formula, space group, case, functional, remark, result
single Mo adatom on monolayer h-BN under 3% of biaxial tension, -, -, HSE06+D3(BJ)//r2SCAN+rVV10, the same calculation in r2SCAN+rVV10 missed its lab check on metal adatoms, "adatom adsorption energy, E_ads = E(slab+atom) − E(slab) − E(atom) -0.372 eV"
amorphous In-Ga mixed oxide with a molar In-to-Ga ratio of 1:1, -, "Ga atom (bonded to 5 O; 2.92 Å from the defect) at interstitial H (charge -1; as H on metal; nearest metals In at 1.8 Å, Ga at 2.9 Å, Ga at 3.0 Å, Ga at 3.2 Å and Ga at 3.3 Å)", HSE06 on r2SCAN geometries, such values missed their lab check; a learned potential made the glass; usually not the lowest form at this charge, ⁷¹Ga quadrupolar coupling constant C_Q 17.8 MHz
WO2(OH)-OWO2OH (WO3 cluster model) + F⁻ at TS1 of aqueous W-O bond cleavage, -, "no further explicit waters, etchant at 1 mol/L, a path on which the metal first binds the new group; at this point: W-F forms and H transfer", ωB97M-V/SMD//B3LYP-D4, -, W(central)–O(leaving) Wiberg index 0.77; IAO net charge q(W) of the central atom 2.11 e; IAO partial charge of the leaving oxygen atom -0.83 e; Wiberg bond index of the forming W–F bond 0.14
HfO2, Pca21, "Si on Hf's site next to Zr on Hf's site, charge -1, spin 1/2, about C1 symmetry, nucleus: O with 1 Si at 1.69 Å, 1 Hf at 2.08 Å and 1 Zr at 2.26 Å, 1.69 Å from the atom with the most spin", HSE06, the electron may be partly the host's own, l = 1 component of the spin population in the atom's PAW sphere 0.026 electrons
unsupported 6-cation-layer HfO2 (001) slab cleaved from the monoclinic P21/c phase, -, "2×1, no adsorbates, 1 Ba_Hf + 1 V_O / 53 Å², dopants in the outermost cation layer", LDA on r2SCAN+rVV10 geometries, the same calculation in r2SCAN+rVV10 missed its lab check; includes a lasting rearrangement of the host, "ΔE_seg(Ba) relative to the central layer, negative favors segregation -4.211 eV per Ba"
wurtzite AlN, P63mc, "Ca on Al's site next to a vacancy of Al, net spin 1 μB at charge +1 and 0 μB at charge 0", r2SCAN, the same atoms are lower as another defect; this method missed its lab check, donor level (0/1+) above Ev 0.91 eV; donor level (0/1+) below Ec 4.00 eV
the first intermediate in the aqueous cleavage of the Si-O bond of Si(OSiH3)F2-OSiH3 (a cluster model of SiO2) by HF2⁻, -, "2 further explicit waters, etchant at 1 mol/L, associative path; at this point: adduct", B3LYP-D4/C-PCM, -, r(Si–O_leaving) 1.670 Å
Si(110) with every atop Si site capped by one H atom, -, "ordered monolayer of the alkene C20H40 (Si-H* + R-CH=CH2 → Si-CH2CH2R*, R = octadecyl), 3.19 × 10¹⁴ molecules/cm², 2 per cell", rev-vdW-DF2, this kind of calculation missed its lab check; such tilts were far too large, mean tilt angle θ of the tails relative to the surface normal 55.5 °
reaction SiH2Cl2* → SiH2Cl* + Cl* on Si-terminated MnP-type RhSi(011) (axes b < a < c) precovered with 8.8 Cl per nm², -, simulation cell of 1.58 nm² in the surface plane, harmonic transition-state theory on RPBE//rev-vdW-DF2, "the layer rearranges into a higher form than its reference, and a lower one may exist; an adsorbed state may be short-lived", log10 of the backward rate constant in site⁻¹ s⁻¹ at 300 °C and unit coverages 3.8
trigonal Ta2C, No. 164, Na at an interstitial site, PBEsol on r2SCAN geometries, not checked against measurements, "dissolution energy of Na, referenced to bulk Na 8.33 eV"
"MgO(100) with each replaced O exchanged for 2 Cl, 0.7 per nm², starting from the bare surface", -, "recoil ejection of Cl from the surface, momentum imparted along the outward normal to the topmost atom, Cl, held to the surface by 2 Cl-Mg bonds, 1.41 nm² surface cell at 0 K", r2SCAN+rVV10 on r2SCAN geometries, not checked against measurements, energy to remove a neutral Cl atom to infinity without relaxation 5.42 eV
Si monovacancy near the interface between HfSiO4 and Si(001), -, "0.4 Å into the Si from interface 1, the upper (001) face of Si against HfSiO4, at a site bonded to 2 O + 2 Si", r2SCAN, one site in one model; a metastable level in HSE06; includes a wider rearrangement of the stack; not converged with the cell's size; the same calculation in HSE06 missed its lab check, "ε(-1/-2) − E_VBM, Si 0.64 eV"